Simulation summary

compound	space group	theory	κ_ph anisotropy (most conductive over least conductive direction) at T = 300 K in r2SCAN	κ_lat along the lowest-conductivity axis (T = 300 K, r²SCAN) [W/(m·K)]	r2SCAN average phonon linewidth-to-frequency ratio at 300 K [%]	phonon thermal conductivity κ_ph in the direction where it is highest, from the Boltzmann equation with r2SCAN at 300 K [W/(m·K)]	mean free path above which phonons carry half of the heat at 300 K (Boltzmann transport, r²SCAN) [nm]	isotropic average of the lattice thermal conductivity tensor at 300 K without isotopic disorder (phonon Boltzmann equation, r2SCAN meta-GGA) [W/(m·K)]
CuS2Y	#62	r2SCAN	1.4	1.45	5.8	1.98	26.8	1.71